Computed values

free-standing hexagonal BN monolayer with one B atom replaced by Sb / HSE06 (remark: a charge is only barely stable) / most stable charge with Fermi level in mid gap 0.00 e / highest stable charge 0.00 e / lowest stable charge -1 e
Te adatom on free-standing monolayer 2H-MoS2 / rev-vdW-DF2 / most stable charge with Fermi level in mid gap 0.00 e
Ni adatom on free-standing monolayer 2H-MoTe2 / dielectric-dependent range-separated hybrid r²SCAN / most stable charge with Fermi level in mid gap 0.00 e / highest stable charge 1 e / lowest stable charge 0.00 e
Ta on Zr's site beside an adatom of H in free-standing monolayer 1T-ZrS2 / HSE06 / most stable charge with Fermi level in mid gap 2 e / highest stable charge 2 e / lowest stable charge 0.00 e
H_P in single-layer phosphorene without substrate / r²SCAN+rVV10 / most stable charge with Fermi level in mid gap 0.00 e
NH substituting for Se in freestanding monolayer 2H-WSe2 / HSE06 / most stable charge with Fermi level in mid gap 0.00 e / only stable charge 0.00 e
Se_S defect in a free-standing 1T-PtS2 monolayer / r²SCAN+rVV10 / most stable charge with Fermi level in mid gap 0.00 e
substitutional N on the S site in a freestanding pentagonal PdS2 monolayer / r²SCAN+rVV10 / most stable charge with Fermi level in mid gap 0.00 e
substitutional Br on the S site in freestanding 2H-WS2 monolayer / dielectric-dependent range-separated hybrid r²SCAN (remark: a further charge may be stable) / most stable charge with Fermi level in mid gap 1 e / highest stable charge 1 e / lowest stable charge -1 e
H_Se defect in a free-standing 1T-SnSe2 monolayer / r²SCAN+rVV10 / most stable charge with Fermi level in mid gap 1 e
free-standing GaTe monolayer with Cl at the Te site / rev-vdW-DF2 / most stable charge with Fermi level in mid gap 1 e
substitutional Sb on the Se site in freestanding 2H-MoSe2 monolayer / dielectric-dependent range-separated hybrid r²SCAN / most stable charge with Fermi level in mid gap -1 e / highest stable charge 1 e / lowest stable charge -1 e
O on an outer site of N in free-standing monolayer MoSi2N4 / HSE06 / most stable charge with Fermi level in mid gap 1 e / highest stable charge 1 e / lowest stable charge 0.00 e
an adatom of Ni on free-standing monolayer InSe / HSE06 / most stable charge with Fermi level in mid gap 1 e / highest stable charge 1 e / lowest stable charge -1 e
vacancy of As beside a vacancy of As in free-standing monolayer arsenene (buckled honeycomb) / rev-vdW-DF2 / most stable charge with Fermi level in mid gap 0.00 e
free-standing SnO monolayer with Ge at the Sn site / r²SCAN+rVV10 / most stable charge with Fermi level in mid gap 0.00 e
freestanding β-phase ZrNCl monolayer with one N atom replaced by O / r²SCAN+rVV10 / most stable charge with Fermi level in mid gap 1 e
Cr_Zr defect in a free-standing 1T-ZrSe2 monolayer / dielectric-dependent range-separated hybrid r²SCAN / most stable charge with Fermi level in mid gap -1 e / highest stable charge 0.00 e / lowest stable charge -1 e
Cl adatom on freestanding 1L b-Sb (buckled antimonene) / HSE06 / most stable charge with Fermi level in mid gap -1 e / highest stable charge 1 e / lowest stable charge -1 e
substitutional S on the Se site in a freestanding pentagonal PdSe2 monolayer / rev-vdW-DF2 / most stable charge with Fermi level in mid gap 0.00 e
H_S defect in a free-standing 1T-HfS2 monolayer / rev-vdW-DF2 / most stable charge with Fermi level in mid gap 1 e
Au on Pt's site beside a vacancy of Se in free-standing monolayer 1T-PtSe2 / dielectric-dependent range-separated hybrid r²SCAN / most stable charge with Fermi level in mid gap 0.00 e / highest stable charge 1 e / lowest stable charge -1 e